Simulation summary

Task: estimate the PET-OMAD-S (machine-learned potential) result for the (110) surface of Sc6S5 (space group C2/m) (5.2 Å film).
Answer: surface energy per unit area 1.1 J m-2